Calculated properties

Formula  Symmetry  Functional  Result
Pd3Pt7Cu2  P2/m  r2SCAN meta-GGA  number of 4d electrons per palladium atom in filled states 9.3; occupied Pd 4d band centre relative to E_F -2.66 eV; number of 5d electrons per platinum atom in filled states 9.0; occupied Pt 5d band centre relative to E_F -3.24 eV; number of 3d electrons per copper atom in filled states 9.7; occupied Cu 3d band centre relative to E_F -2.14 eV
triclinic KHg2Br4 (potassium mercury bromide)  P1  r2SCAN+rVV10  number of 3p electrons per potassium atom in filled states 6.0; band center ε_3p − E_VBM of occupied K states -12.34 eV; number of 5d electrons per mercury atom in filled states 9.9; band center ε_5d − E_VBM of occupied Hg states -5.71 eV; number of 4p electrons per bromine atom in filled states 5.6; band center ε_4p − E_VBM of occupied Br states -1.57 eV
orthorhombic LaTiTaO6 (lanthanum titanium tantalum oxide)  Pna2_1  r2SCAN meta-GGA  number of 5d electrons per tantalum atom in filled states 2.3; band center ε_5d − E_VBM of occupied Ta states -3.40 eV; number of 2p electrons per oxygen atom in filled states 4.8; band center ε_2p − E_VBM of occupied O states -1.99 eV
orthorhombic LaSc2NiRh2Sn3  Amm2  r2SCAN meta-GGA  number of 5d electrons per lanthanum atom in filled states 2.4; occupied La 5d band centre relative to E_F -2.59 eV; number of 4f electrons per lanthanum atom in filled states 0.2; occupied La 4f band centre relative to E_F -1.81 eV; number of 3d electrons per scandium atom in filled states 1.8; occupied Sc 3d band centre relative to E_F -2.01 eV
Pd8Zn2Se  P4/mmm  r2SCAN meta-GGA  number of 4d electrons per palladium atom in filled states 9.4; occupied Pd 4d band centre relative to E_F -2.59 eV; number of 3d electrons per zinc atom in filled states 10; occupied Zn 3d band centre relative to E_F -6.83 eV; number of 4p electrons per selenium atom in filled states 4.2; occupied Se 4p band centre relative to E_F -5.41 eV
orthorhombic La-Mg-Bi compound LaMg2Bi2  Cmcm  r2SCAN+rVV10  number of 5d electrons per lanthanum atom in filled states 2.3; number of 4f electrons per lanthanum atom in filled states 0.2; occupied La 4f band centre relative to E_F -1.59 eV; number of 6s electrons per bismuth atom in filled states 1.7; occupied Bi 6s band centre relative to E_F -11.09 eV; number of 6p electrons per bismuth atom in filled states 3.7
rhombohedral BaGa2Sb2O7  R32  r2SCAN meta-GGA  number of 5p electrons per barium atom in filled states 5.9; band center ε_5p − E_VBM of occupied Ba states -10.73 eV; number of 4s electrons per gallium atom in filled states 0.5; band center ε_4s − E_VBM of occupied Ga states -5.72 eV; number of 4p electrons per gallium atom in filled states 0.8; band center ε_4p − E_VBM of occupied Ga states -3.43 eV
cubic Ba2NiReO6 (barium nickel rhenium oxide)  Fm-3m  r2SCAN+U  number of 2p electrons per oxygen atom in filled states 5.0; occupied O 2p band centre relative to E_F -4.56 eV
monoclinic Er2Te4O11  C2/c  r2SCAN meta-GGA  number of 2p electrons per oxygen atom in filled states 5.0; band center ε_2p − E_VBM of occupied O states -2.68 eV
orthorhombic PrAsS  Pnma  r2SCAN meta-GGA  number of 5d electrons per praseodymium atom in filled states 1.9; number of 4s electrons per arsenic atom in filled states 1.7; occupied As 4s band centre relative to E_F -10.61 eV; number of 4p electrons per arsenic atom in filled states 3.4; occupied As 4p band centre relative to E_F -2.86 eV; number of 3p electrons per sulfur atom in filled states 4.7
orthorhombic Dy2OsB6 (dysprosium osmium boride)  Pbam  r2SCAN meta-GGA  number of 5d electrons per dysprosium atom in filled states 2.1; occupied Dy 5d band centre relative to E_F -4.22 eV; number of 5d electrons per osmium atom in filled states 6.7; occupied Os 5d band centre relative to E_F -3.63 eV; number of 2p electrons per boron atom in filled states 2.5; occupied B 2p band centre relative to E_F -4.58 eV
cubic Sc-Ni-Pd-Ga compound ScNiPdGa  F-43m  r2SCAN meta-GGA  number of 4s electrons per gallium atom in filled states 1.2; occupied Ga 4s band centre relative to E_F -7.11 eV; number of 4p electrons per gallium atom in filled states 2.6; occupied Ga 4p band centre relative to E_F -3.17 eV
tetragonal Ni-Cu compound Ni3Cu  P4/mmm  r2SCAN meta-GGA  number of 3d electrons per nickel atom in filled states 8.8; occupied Ni 3d band centre relative to E_F -2.17 eV; number of 3d electrons per copper atom in filled states 9.8; occupied Cu 3d band centre relative to E_F -2.97 eV
rhombohedral Cs3TlNp3Se8 (cesium thallium neptunium selenide)  R-3m  r2SCAN+rVV10  number of 5p electrons per cesium atom in filled states 6.0; band center ε_5p − E_VBM of occupied Cs states -9.04 eV; number of 6s electrons per thallium atom in filled states 1.6; band center ε_6s − E_VBM of occupied Tl states -4.92 eV; number of 6p electrons per thallium atom in filled states 1.3; number of 6d electrons per neptunium atom in filled states 2.1
orthorhombic AgPdTe2 (silver palladium telluride)  Pmma  r2SCAN meta-GGA  number of 4d electrons per silver atom in filled states 9.8; occupied Ag 4d band centre relative to E_F -4.68 eV; number of 4d electrons per palladium atom in filled states 9.2; occupied Pd 4d band centre relative to E_F -3.36 eV; number of 5s electrons per tellurium atom in filled states 1.9; occupied Te 5s band centre relative to E_F -11.73 eV
orthorhombic Sr-Au compound Sr3Au5  Cmcm  r2SCAN meta-GGA  number of 5d electrons per gold atom in filled states 9.8; occupied Au 5d band centre relative to E_F -4.51 eV